First-principles data

* 4H-SiC, carbon–silicon divacancy, hexagonal (h) Si site and quasicubic (k) C site, spin moment 2 μB (q = 0) and 1 μB (q = -1), metastable at q = -1: HISS + one-dimensional multiphonon theory with HSE06 coupling (remark: the spin is unsure; from an extrapolated curve; other routes probably dominate; such values missed their lab check badly, and real capture can be far faster) electron-capture cross section of the 0 charge state at 300 K, direct multiphonon process 1.6e-18 cm²
* monoclinic HfO2 in P2_1/c, N on the O site paired with H in an interstitial position, 3-fold Hf-coordinated O site, mean distance 2.08 Å, total magnetic moment 1 μB for q = +3 and 0 μB for q = +2, metastable configuration for q = +3: DD-r²SCAN + one-dimensional multiphonon theory with HSE06 coupling (remark: it has rearranged away from the named sites; one charge is never the lowest (negative U); the pair isn't bound at some charges; the carrier changes its orbital on the way; the host also self-traps holes; from an extrapolated curve; the repulsion is overstated; such values missed their lab check badly, and real capture can be far faster) σp(T = 300 K) for direct multiphonon capture of a hole at a defect of charge +2 7.9e-20 cm²
* Si-I, Y in an interstitial position, total magnetic moment 0 μB for q = +3 and 1 μB for q = +2: DD-r²SCAN + one-dimensional multiphonon theory with HSE06 coupling (remark: other routes probably dominate; such values missed their lab check badly, and real capture can be far faster) σp(T = 300 K) for direct multiphonon capture of a hole at a defect of charge +2 1.8e-19 cm²
* indium gallium zinc oxide (InGaZnO4) in P2/m, Mn on the Ga site, cation-ordered structure, total magnetic moment 3 μB for q = +1 and 4 μB for q = 0: HISS + one-dimensional multiphonon theory with HSE06 coupling (remark: other routes probably dominate; such values missed their lab check badly, and real capture can be far faster) electron-capture cross section of the +1 charge state at 300 K, direct multiphonon process 7.6e-19 cm², σp(T = 300 K) for direct multiphonon capture of a hole at a defect of charge 0 1.8e-17 cm²
* wurtzite GaN in P63mc, interstitial Pt, net spin 0 μB at charge +4 and 1 μB at charge +3: DD-r²SCAN + one-dimensional multiphonon theory with HSE06 coupling (remark: one charge is never the lowest (negative U); the carrier changes its orbital on the way; the repulsion is overstated; such values missed their lab check badly, and real capture can be far faster) σp(T = 300 K) for direct multiphonon capture of a hole at a defect of charge +3 2e-24 cm²
* wurtzite ZnO in P63mc, vacancy of O next to a vacancy of O, net spin 1 μB at charge +3 and 0 μB at charge +2: r²SCAN + one-dimensional multiphonon theory with HSE06 coupling (remark: one charge is never the lowest (negative U); the pair isn't bound at some charges; one charge would lose its carrier to a band; other routes probably dominate; such values missed their lab check badly, and real capture can be far faster) electron-capture cross section of the +3 charge state at 300 K, direct multiphonon process 1.6e-14 cm²
* beta-Si3N4 in P63/m, S on N's site, on the N site with 3 Si neighbours at a mean 1.73 Å, net spin 1 μB at charge 0 and 0 μB at charge -1: HSE06 + one-dimensional multiphonon theory (remark: one charge is never the lowest (negative U); from an extrapolated curve; other routes probably dominate; such values missed their lab check badly, and real capture can be far faster) σp(T = 300 K) for direct multiphonon capture of a hole at a defect of charge -1 4.7e-23 cm², σp(T = 150 K) for direct multiphonon capture of a hole at a defect of charge -1 1.9e-23 cm², σp(T = 450 K) for direct multiphonon capture of a hole at a defect of charge -1 2.4e-22 cm², Cp (300 K, direct multiphonon capture, defect charge q = -1 before capture) 5.5e-16 cm³/s, activation energy of the hole capture cross section near 300 K for charge state -1 0.08 eV